harmonic transition-state theory on RPBE//rev-vdW-DF2 run on reaction Ru(C2H5)Cp(CO)2* + O* → Ru(cyclo[CCHCHCHCH])(C2H5)(CO)2* + OH* on Ru(0001) precovered with 7.5 O per nm², surface cell area 1.59 nm² (remark: an adsorbed state may be short-lived; a lower minimum lies just before the saddle; may be too fast, as any rise to the separated fragments isn't counted) finished: 200 °C forward rate constant per site at unit coverages, log10(k/s⁻¹) = 8.9, 300 °C forward rate constant per site at unit coverages, log10(k/s⁻¹) = 9.7, 400 °C forward rate constant per site at unit coverages, log10(k/s⁻¹) = 10.2
harmonic transition-state theory on rev-vdW-DF2 run on the reaction PO* → O* + P* on Mo(110) (remark: this method missed its lab check on barriers) finished: base-10 logarithm of the forward reaction rate constant in s⁻¹ at 200 °C = 11.8, base-10 logarithm of the forward reaction rate constant in s⁻¹ at 300 °C = 12.0, base-10 logarithm of the forward reaction rate constant in s⁻¹ at 400 °C = 12.2, log10(k_rev/s⁻¹) at 300 °C, per site at unit coverages = -3.5
harmonic transition-state theory on r²SCAN+rVV10//rev-vdW-DF2 run on the reaction Ir(MeCp)(chd)* + O* → Ir(cyclo[C(CH2)CHCHCHCH])(chd)* + OH* on Ir(111) precovered with 7.4 O per nm², 1.61 nm² cell, chd: 1,3-cyclohexadiene (remark: the same calculation in rev-vdW-DF2 missed its lab check on clean surfaces' barriers; an adsorbed state may be short-lived; may be too fast, as any rise to the separated fragments isn't counted) finished: 200 °C forward rate constant per site at unit coverages, log10(k/s⁻¹) = 0.9, 300 °C forward rate constant per site at unit coverages, log10(k/s⁻¹) = 3.1, 400 °C forward rate constant per site at unit coverages, log10(k/s⁻¹) = 4.7
harmonic transition-state theory on optB88-vdW//rev-vdW-DF2 run on reaction Mo(cyclo[CCHCHCHCHCH])* → Mo* + cyclo[CCHCHCHCHCH]* on Si-terminated tetragonal MoSi2(112) (remark: the same calculation in rev-vdW-DF2 missed its lab check on barriers; DFT didn't follow the whole path) finished: base-10 logarithm of the forward reaction rate constant in s⁻¹ at 200 °C = -3.4, base-10 logarithm of the forward reaction rate constant in s⁻¹ at 300 °C = -0.4, base-10 logarithm of the forward reaction rate constant in s⁻¹ at 400 °C = 1.7, log10(k_rev/s⁻¹) at 300 °C, per site at unit coverages = 9.8
harmonic transition-state theory on r²SCAN+rVV10//rev-vdW-DF2 run on the reaction CHNH* → CNH* + H* on Rh(111) (remark: the same calculation in rev-vdW-DF2 missed its lab check on barriers; the slab's lower magnetic state isn't used) finished: base-10 logarithm of the forward reaction rate constant in s⁻¹ at 200 °C = 6.7, base-10 logarithm of the forward reaction rate constant in s⁻¹ at 300 °C = 8.0, base-10 logarithm of the forward reaction rate constant in s⁻¹ at 400 °C = 8.8, log10(k_rev/s⁻¹) at 300 °C, per site at unit coverages = 5.2
harmonic transition-state theory on rev-vdW-DF2 run on formation of Mo(OH)N* from MoO(NH)* on the Mo/N-terminated (001) surface of β-Mo2N (remark: this method missed its lab check on barriers) finished: base-10 logarithm of the forward reaction rate constant in s⁻¹ at 200 °C = -15.5, base-10 logarithm of the forward reaction rate constant in s⁻¹ at 300 °C = -10.4, base-10 logarithm of the forward reaction rate constant in s⁻¹ at 400 °C = -6.9, log10(k_−1/s⁻¹), reverse step, T = 300 °C = -3.8
harmonic transition-state theory on optB88-vdW//rev-vdW-DF2 run on the reaction Ni(CH2CHCH2)(CH2CHCH)* → Ni(CH2CHCH2)* + CH2CHCH* on Al/Ni-terminated NiAl(110) (remark: the same calculation in rev-vdW-DF2 missed its lab check on barriers; the saddle has no imaginary mode on a rigid slab) finished: base-10 logarithm of the forward reaction rate constant in s⁻¹ at 200 °C = 7.6, base-10 logarithm of the forward reaction rate constant in s⁻¹ at 300 °C = 8.6, base-10 logarithm of the forward reaction rate constant in s⁻¹ at 400 °C = 9.2, log10(k_rev/s⁻¹) at 300 °C, per site at unit coverages = 8.7
harmonic transition-state theory on r²SCAN+rVV10//rev-vdW-DF2 run on elementary step CH3CH* + * → CH3* + CH* on Si-terminated TiSi2(111) in the C54 phase (remark: the same calculation in rev-vdW-DF2 missed its lab check on barriers) finished: base-10 logarithm of the forward reaction rate constant in s⁻¹ at 200 °C = -5.2, base-10 logarithm of the forward reaction rate constant in s⁻¹ at 300 °C = -1.9, base-10 logarithm of the forward reaction rate constant in s⁻¹ at 400 °C = 0.4, log10(k_rev/s⁻¹) at 300 °C, per site at unit coverages = -4.6